Calculated properties

α-cristobalite SiO2(101) with 2.4 OSiMe3 and 2.4 OH per nm², surface O atom (bonded to H and Si, and to Ga of the adsorbate; 3.3 Å below the adsorbate-free surface's top heavy atom) beside intact adsorbed GaCl3, coverage 0.61 per nm² by HSE06 ΔSCF on r²SCAN+rVV10 geometries (remark: its lab check passed, but had no case like this; one of several forms of this termination) → O 1s binding energy (referenced to the vacuum level of the adsorbate-free surface, calibrated to one measured line) 539.24 eV, oxygen 1s core-electron binding energy shift (ΔCEBE) from the same level in the substrate 2.01 eV
hydroxylated m-HfO2(-111) surface with terminal OH, bridging OH and H2O coverages of 2.3, 2.3 and 2.3 nm⁻², surface O atom (bonded to 3 Hf, and to Si of the adsorbate; 1.4 Å below the adsorbate-free surface's top heavy atom) beside reacted SiCl4 (split into Cl3Si (on Hf and O) and Cl (with no bond to the surface)), surface coverage 0.76 nm⁻² by PBEsol ΔSCF on r²SCAN+rVV10 geometries (remark: its lab check passed, but had no case like this; other products may be lower) → O 1s binding energy (referenced to the vacuum level of the adsorbate-free surface, calibrated to one measured line) 535.52 eV, oxygen 1s core-electron binding energy shift (ΔCEBE) from the same level in the substrate 0.63 eV